First-principles data

1. OH-terminated SiO2(101) (α-cristobalite, single silanols, 4.9 OH nm⁻²), etch step (*NH)(*O)2SiF + HF(g) + NH3(g) → (*NH)(*O)SiF2 + *OH + NH3(g) (HF breaking the Si-O back bond, with NH3 as the proton's relay; NH in place of one of the site's O neighbours), cell area 1.63 nm²: r2SCAN+rVV10 (remark: not checked against measurements; a better way to the gas may need less) desorption energy of the gas-phase product 0.60 eV
2. Si(100)-(2×1):OH,H with one OH and one H per dimer and the OH groups aligned along one side of the row, reaction O-H* + O-Si(SiCl3)Cl2* → (O)2Si(SiCl3)Cl* + HCl (later ligand exchange; following O-H* + Si2Cl6 → O-Si(SiCl3)Cl2* + HCl; the grafted Si is bonded to one O of the surface; SiCl3 = trichlorosilyl), 1.18 nm² supercell: RPBE//r2SCAN+rVV10 (remark: not checked against measurements; includes a rearrangement after desorption; may be largely strain) desorption energy of the gaseous product -0.84 eV